DFT results

| Crystal | Space group | Method | Wavelength of the dip in reflectivity [nm] | R_min at the reflectivity dip [%] |
|---|---|---|---|---|
| Co2AsTe2 | P6_3/mmc | r2SCAN+rVV10 | 520 | 43 |
| Nd2Zn5Sn | Cmcm | r2SCAN | 580 | 48 |
| NiCu4Zn5 | P4/mmm | r2SCAN | 460 | 38 |
| Sr3Al4 | Immm | r2SCAN | 410 | 39 |
| SrNi6Sn6 | Immm | r2SCAN | 530 | 47 |
| Y4Cu2AuZn | R-3m | r2SCAN | 430 | 34 |
| Ru2Be3 | P4/mbm | r2SCAN | 500 | 44 |
| YAuAl4 | Cmcm | r2SCAN | 720 | 59 |